compound	case	method	avg. C-host bond length (top atomic layer) [Å]	average C–host bond length for C in the second atomic layer [Å]	mean C–host bond distance with C in the 3rd atomic layer [Å]	average C–host bond length in the fourth layer [Å]	mean C-host bond distance (C in the 6th atomic layer) [Å]
clean GaAs(110) surface under −3.0% in-plane strain	neutral C atom on As's site, surface cell area 1.27 nm²	r²SCAN+rVV10	1.96	2.00	2.01	2.01	2.01